Calculated properties

ωB97M-V//r2SCAN+rVV10 run on SiOCH, modeled as methylated amorphous SiO2 with 2.8 Si-CH3 and 1.4 OH per nm², reaction O-[C3H9Si]* + Ru(EtCp)(NC4H4) → O-Ru(NC4H4)* + [C3H9Si]EtCp (Ru(EtCp)(NC4H4) = (ethylcyclopentadienyl)(pyrrolyl)ruthenium) at a full inhibitor layer of (dimethylamino)trimethylsilane (bound by SiMe3(NMe2) + H* → SiC3H9* + C2H7N; 0.7 per nm²), surface cell area 1.45 nm² (remark: not checked against measurements; one patch of a glass that a learned potential made; the slab may have a lower form) finished: ΔE, separated reactants → adsorbed products = 2.36 eV, energy of the separated products relative to the separated reactants = 3.73 eV
RPBE//r2SCAN+rVV10 run on 4H-SiC(11-20) with H on all other sites, reaction SiH4(g) → SiH3* + H* (dissociative adsorption; SiH3 goes to the C atom and H to the Si atom) at two bonded surface atoms (bare Si and bare C), 1.07 nm² supercell (remark: r2SCAN+rVV10 missed its lab check on barriers) finished: activation energy with respect to the adsorbed reactant = 0.21 eV, apparent activation energy (TS relative to the separated reactants) = 0.38 eV, reverse barrier = 2.19 eV, ΔE‡_overall, largest rise from any state to a subsequent one = 0.38 eV
vdW-DF2 run on enol tautomer of acetylacetone adsorbed on bare Rh(111), undissociated, 1.01 molecules/nm² (remark: the same calculation in r2SCAN+rVV10 missed its lab check) finished: adsorption energy, defined as E(adsorbate/surface) − E(surface) − E(free adsorbate) = -0.53 eV
unimolecular rate theory on ωB97M-V//PBE0-D3(BJ) run on gaseous CH2CCH2, 10 Pa in 100 Pa N2 (remark: this method missed its lab check on main-group rates; faster routes may be missing) finished: log10 of an upper bound on the total one-step unimolecular decomposition rate in s⁻¹ at 100 °C = -36.7, log10 of an upper bound on the total one-step unimolecular decomposition rate in s⁻¹ at 200 °C = -25.5, log10 of an upper bound on the total one-step unimolecular decomposition rate in s⁻¹ at 300 °C = -18.3, log10 of an upper bound on the total one-step unimolecular decomposition rate in s⁻¹ at 400 °C = -13.3
r2SCAN+rVV10 run on bare (110) face of molybdenum, inhibitor layer of 1-hexyne (bound by BuCCH → C6H9* + ½ H2), surface cell area 1.54 nm², 0.7 molecules nm⁻² finished: work function = 4.28 eV
CCSD(T) with measured sublimation enthalpies and rev-vdW-DF2's formation energy of the solid run on reaction Ti(C6H6)2(g) + 3 SiH3Cl(g) → TiSi2(s) + 2 C6H6(g) + SiHCl3(g) + 4 H2(g) finished: 298 K reaction enthalpy = -2.21 eV
r2SCAN meta-GGA run on tetragonal (P42/nmc) ZrO2 with Ga on 12.5% of the cation sites and Ta on 12.5% of the cation sites, stress-free, one quasi-random Zr24Ga4Ta4O64 cell (remark: not checked against measurements; the tetragonal cell is distorted, and is tetragonal only on average) finished: average high-frequency dielectric constant ε∞ = 4.96
CCSD(T)//ωB97X-D3(BJ) run on the gas-phase ion-pair formation e⁻ + CaH → Ca⁺ + H⁻ + e⁻ (remark: not checked against measurements) finished: thermochemical threshold Eth(0 K) = 7.04 eV
r2SCAN meta-GGA run on amorphous mixed oxide of indium, gallium and zinc in the atomic proportions 4:2:3, O atom (bonded to 1 In and 2 Ga; 2.60 Å from the defect) at an O vacancy holding one H (charge -1; as H on metal; the missing O was bonded to 1 In, 1 Ga and 2 Zn; nearest metals Zn at 1.6 Å, In at 2.0 Å, In at 2.2 Å, Zn at 2.3 Å and Ga at 3.0 Å) (remark: not checked against measurements; a learned potential made the glass; it may ionize in a larger cell; metals trap two of the electrons, and in HSE06 such forms are almost never as stable as charge +1; without the cell's charged background, about 0.2 eV higher per unit of positive charge; with the core hole its sign may differ) finished: initial-state chemical shift of the O 1s binding energy from its mean in the defect-free film = 0.24 eV, ΔEB(O 1s, initial state) with respect to the same site in the defect-free cell = -0.17 eV
HSE06 hybrid DFT run on ZnO, (N_O–V_Zn) defect complex, charge 0, spin 1/2, about C1 symmetry, nucleus: Zn with 3 O at 1.96 to 1.99 Å and 1 N at 1.99 Å, 1.99 Å from the atom with the most spin (remark: this charge is never the stable one; the sign means little, as η is near 1) finished: quadrupole coupling constant of ⁶⁷Zn = 17.3 MHz, quadrupole asymmetry parameter = 0.96
PBE0-D3(BJ)//ωB97X-D3(BJ) run on gas-phase ion-pair formation e⁻ + SiMe2(SH) → SiMe2⁺ + SH⁻ + e⁻ (remark: not checked against measurements) finished: thermochemical threshold Eth(0 K) = 8.43 eV
scalar-relativistic LDA run on isolated neutral Na–Pt diatomic system, zero of energy at infinitely separated atoms, lowest electronic state obtained (remark: not checked against measurements) finished: pair potential V(r) at r = 0.6 Å = 697.5 eV, pair potential V(r) at r = 0.7 Å = 407.8 eV, pair potential V(r) at r = 0.8 Å = 248.5 eV